DFT results

HSE06-D3(BJ)//r²SCAN+rVV10 run on bare α-quartz SiO₂(0001) reconstructed into surface Si–O–Si bridges, etch step (*O)SiF3 + HCl(g) → *OH + SiClF3(g) (HCl breaking the last Si-O back bond; once the site has reacted with 3 HF), A_cell = 1.44 nm² (remark: r2SCAN+rVV10 missed its lab check on barriers) finished: E_a (from the adsorbed state) = 1.40 eV, TS energy relative to isolated reactants = 1.14 eV, transition-state energy relative to the adsorbed products = 1.13 eV, largest forward energy span between any two states of the reaction profile, including desorption = 1.40 eV
r²SCAN run on o-hafnium dioxide in Pca2₁, No. 29, Si–Ta complex (SiHf–TaHf), charge +1, C1 symmetry, local vibrational mode: the 2nd highest of 3, mainly a stretch of O-Si (remark: its lab check passed, but had no case like this; the structure may be metastable in r2SCAN) finished: Δω_harm (²⁸Si→³⁰Si at defect Si) = -2.0 cm⁻¹